Q: What does LDA (VWN) give for a sheet of TiSe2?
A: The DOS near EF (about ±0.2 eV) is 0.316 states/eV per atom.